Computed values

Formula; Symmetry; Case; Functional; Scalar surface stress ½ Tr f (positive if tensile) [N/m]
BaCa2Se3; P-3m1; (10-11) surface, ending in half a plane of Ba over Se; r2SCAN+rVV10; 0.6